Within DFT-PBE, CuAu-type BiNa is found to have a lattice constant a of 3.443 Å, a lattice constant c of 4.911 Å, a mass per unit volume of 6.617 g/cm3 and a mean nearest-neighbour distance of 3.443 Å. As measured, it has a = 3.47, c = 4.81 Å (BiNa type) and a density of 6.65 g/cm³ (X-ray).
Within DFT-PBE, CoNi2TeO6 (R3) (+3% shear strain between [11-20] and [0001]) is found to have a magnetization M of 0.30 μ_B/atom.
Within PET-OMAD-S (machine-learned potential), Ir2Ni2SiGe3 (Pm) (+3% biaxial strain in the (001) plane, other dimensions held) is found to have an E(ε) − E(0) of 28.95 meV/atom and a ⟨σ∥⟩ (tension positive) of 10.31 GPa.
TiN (Fm-3m) (lattice parameters set to ZrN values) was studied in DFT (LDA) (remark: without LO-TO splitting), where its highest optical phonon frequency at Γ equals 279 1/cm.
Within DFT-PBEsol, ordered Ba0.5Sr0.5Zr0.5Ti0.5O3 (Pmmm) is found to have a hole eff. mass (directional harmonic avg.) of 1.230 mₑ.
Within LAK, W6RhPt (P4/mmm) (-2% biaxial strain in the (001) plane) is found to have a DOS near EF (about ±0.2 eV) of 0.784 states/eV per atom.
MnCsSb (P4/nmm) was studied in DFT (r2SCAN), where its K0 equals 20 GPa.
SnGe2Te3 (Cm) (-1% biaxial strain in the (100) plane) was studied in DFT-PBE, where its V/N equals 29.7 A^3/atom.